Simulation summary

Crystal	Symmetry	System	Method	Remark	Heat of formation [eV atom⁻¹]	lab value
N2 Nb1 Ta1	Imm2, No. 44	1/1 superlattice	DFT (PBEsol)	-	-1.34	-
TiSnSe4	P3m1	-	PBE+D3(BJ)	-	-0.69	-
CdHgZn2Se2Te2	Pm	1 + 1 superlattice	DFT (PBEsol)	-	-0.41	-
ZrTaN2	C2/m	-	DFT (r2SCAN)	-	-1.58	-
Ge1 O4 Si1	P2_1, No. 4	-	DFT (PBE)	doubtful: it includes the strain energy of another functional's geometry	-2.16	-
Mg2Zn2SSeTe2	P4mm	1 + 1 superlattice	MACE-MPA-0 (machine-learned potential)	-	-0.67	-
Ni3 Sn1	Pmmn, No. 59	-	DFT (LDA)	-	-0.18	Ni3 Sn1 (P63/mmc): formation enthalpy -97.3 kJ/mol, or -0.252 eV/atom (298 K)
Cd1 Mn1 N2 P2 Sn2	P3m1, No. 156	2/2 superlattice	PET-OMat-S (machine-learned potential)	-	0.23	-
Ag1 In2 Na1 Se4	I-4, No. 82	1/1 superlattice	WC	doubtful: it includes the strain energy of another functional's geometry	-0.56	-
Co2 Ge1 Ru2 Si1 Zn2	P-4m2, No. 115	2/2 superlattice	DFT (LDA)	doubtful: it includes the strain energy of another functional's geometry	-0.28	-
C1 Hf1 N1 Ti1	P-6m2, No. 187	2/2 superlattice	DFT (LDA)	-	-1.40	-
C4 Nb1 Ta2 V1	P-6m2, No. 187	1/1 superlattice	AM05	doubtful: it includes the strain energy of another functional's geometry	-0.17	-
SnGeSeTe	P4mm	-	PET-OMat-S (machine-learned potential)	-	-0.26	-
Hg1 Se1 Te1 Zn1	R3m, No. 160	-	DFT (PBEsol)	-	-0.33	-
Ge1 O8 Si2 Sn1	Pm, No. 6	1/1 superlattice	DFT (PBE)	doubtful: it includes the strain energy of another functional's geometry	-1.97	-
aluminium vanadate	P6_3mc, No. 186	-	DFT (PBE)	-	-2.68	-
heazlewoodite-type trinickel diselenide	-	-	PET-OMat-S (machine-learned potential)	-	-0.25	formation enthalpy -179.5 kJ/mol, or -0.3721 eV/atom (298.15 K, direct reaction calorimetry)
Br1 Cl1 Cs1 I1 Sn1	P4/mmm, No. 123	1/1 superlattice	DFT (r2SCAN)	-	-1.40	-
Cu2 Li2 S4 Ti1	Cm, No. 8	2/2 superlattice	DFT (r2SCAN)	doubtful: it includes the strain energy of another functional's geometry	-1.12	-
C2 Ga1 In1 Mn6	Fm-3m, No. 225	1/1 superlattice	DFT (r2SCAN)	doubtful: it includes the strain energy of another functional's geometry	0.02	-
SnGe3Se4	Cm	-	PET-OMat-S (machine-learned potential)	-	-0.28	-
Cu1 Ga1 S1 Se1	I2_12_12_1, No. 24	3/3 superlattice	BLYP	doubtful: it includes the strain energy of another functional's geometry	-0.54	-
CuPt-ordered InGaSb2	-	-	DFT (r2SCAN)	-	-0.21	-
Ge3 Si2 Sn1	Imm2, No. 44	-	optB86b-vdW	doubtful: it includes the strain energy of another functional's geometry	0.06	-